First-principles data

formula; space group; system; method; remark; result
Sb₆Te₂Se; P3̄m1, #164; -; HSE06; without spin-orbit coupling; calculated VBM–CBM gap 0.00 eV
Ni₄Si; I4/m, #87; -; isotropic Eliashberg theory in r2SCAN; -; isotropic Eliashberg T_c (r2SCAN, SOC-corrected where applicable) 0.0 K
Cd₂ZnInGaAs₂Se₂S; Cm, #8; -; r2SCAN; -; formation energy per atom -0.62 eV/atom
TiNb₂; P2₁/m, #11; -; r2SCAN+rVV10; -; net magnetic moment μ 0.00 Bohr magnetons per atom
BeAlTiO₃(BO₃); R3, #146; -; r2SCAN+U; -; formation energy per atom -3.04 eV/atom
CePd3Se4; Pm-3n; -; r2SCAN; -; "D_calc 7.36 g/cm3; E_hull (compound itself excluded from the hull) -20 meV atom⁻¹; crystal binding energy relative to isolated atoms 4.26 eV/atom; Fermi-level density of states 0.46 per eV per atom"
calcium stannate; Pnma, #62; wavelength: 193, thickness: 2000, diameter: 80, bias: 5, gap: HSE06, bands: semilocal; a photodiode's simulation (drift-diffusion, with HSE06's gap and AMSET on r2SCAN's bands); -; "photodiode f_3dB 4.65 GHz; QE at 193 nm 100 %; bandwidth-efficiency product (BEP) 4.65 GHz; photocurrent density at saturation 529.4 A/cm²"
NaCa₃Gd₄Ti₃Ta₄NbO₂₈; P2/m, #10; -; r2SCAN; -; formation energy per atom -3.39 eV/atom